DFT results

A neutral Sn-on-Se antisite (Sn_Se) (next to 3 Pt) in SnPtS2Se2 (space group P3m1, no. 156) (supercell size: 24 atoms, reference: pure elements) was studied in PBE+D3(BJ), where its ΔEf equals 0.51 eV.